Computed values

BePd2Zr in Fm-3m by r2SCAN meta-GGA => atomic volume 15.4 Å³/atom
NiCr3Zr2 in Cmcm by r2SCAN+rVV10 => atomic volume 15.7 Å³/atom
La2SI2 in P-3m1 by DFT (PBE) => atomic volume 37.5 Å³/atom
Mn2LiAsN in P4/mmm by r2SCAN meta-GGA => atomic volume 12.7 Å³/atom